Computed values

ScKTe4 (P4/nbm) | r²SCAN | bulk modulus 31 GPa
Tl13Na3K8 (R-3m) | PET-OMat-S (machine-learned potential) | bulk modulus 16 GPa
RhNaSe2 (R3m) | GGA-PBEsol | bulk modulus 60 GPa
Cd3ZnMg2SeSTe4 (Cm) | MACE-MPA-0 (machine-learned potential) | bulk modulus 40 GPa
NbTi5C2 (Pm) | PET-MAD-S 1.6 (machine-learned potential) | bulk modulus 147 GPa
Sr2N2Cl (C2/c) | GGA-PBEsol | bulk modulus 48 GPa
Y2PTe (P63/mmc) | GGA-PBEsol | bulk modulus 80 GPa
ordered Mg2SeI0.5Br1.5 (Cm) | rVV10 | bulk modulus 28 GPa
ordered In0.5Ga0.5S0.5Se0.5 (Pmn21) | GGA-PBEsol | bulk modulus 36 GPa
Ir3TaSi2 (P4/mmm) | r²SCAN | bulk modulus 291 GPa
Cr2Co5NiS8 (I-4m2) | PET-OMat-S (machine-learned potential) | bulk modulus 55 GPa
AlGa2Ni4Y (R-3m) | GGA-PBEsol | bulk modulus 130 GPa
Ga2ZnZr (P4/mmm) | GGA-PBEsol | bulk modulus 116 GPa
AlPdTi (P63/mmc) | GGA-PBEsol | bulk modulus 151 GPa
LiScPdGe (F-43m) | WC | bulk modulus 109 GPa
Pt12Cr3Mn (Im-3m) | LDA | bulk modulus 282 GPa